Calculated properties

According to HSE, GeSc2Se2Te2 (space group I-4m2) has a theoretical smallest direct gap of 1.230 eV. At the GFN1-xTB (tight binding) level, Al1 B3 N4 (space group C2/m) (at a pressure of 4 GPa) shows a volume of 9.4 Å³/atom. According to GGA-PBEsol, Al3 Ga2 In1 Sb6 (space group Cm) has an energy of formation of -0.10 eV/atom. According to DFT-LDA, a sheet of GaS (+4.5% biaxial strain in its plane) has a mean electron mass of 0.18 m_e.